Simulation summary

an O vacancy with added S near the interface of amorphous SiO2 on amorphous InGaZnO4, 0.3 Å into the amorphous SiO2 from interface 1
functional: DFT (r2SCAN)
remark: one site in one model; includes a wider rearrangement of the stack; its depth differs with its charge; the same calculation in HSE06 missed its lab check
ε(+2/0) − E_VBM, a-InGaZnO₄: 0.66 eV

N on O's site near the interface of amorphous Al2O3 on amorphous InGaZnO4, 0.6 Å into the amorphous InGaZnO4 from interface 2, at a site bonded to 1 Al + 1 Ga + 1 In
functional: hybrid DFT (HSE06)
remark: one site in one model; the glass itself may hold the carrier; not converged with the cell's size; this method missed its lab check
ε(+1/0) − E_VBM, a-InGaZnO₄: 2.15 eV
depth of the (+1/0) defect level below the conduction band edge of amorphous InGaZnO₄: 0.47 eV
ε(+1/0) − E_VBM, a-Al₂O₃: 2.02 eV
depth of the (+1/0) defect level below the conduction band edge of amorphous Al₂O₃: 3.41 eV

vacant O site with 2 neighboring Hf exchanged for 2 Al near the boundary between an amorphous HfO₂ film and the underlying amorphous InGaZnO₄, 5.7 Å from interface 1 on the amorphous HfO₂ side
functional: HISS
remark: one site in one model; a metastable level in HSE06; the defect moves or rebonds away from this site; includes a wider rearrangement of the stack; the same calculation in HSE06 missed its lab check
ε(+2/+1) − E_VBM, a-InGaZnO₄: 2.84 eV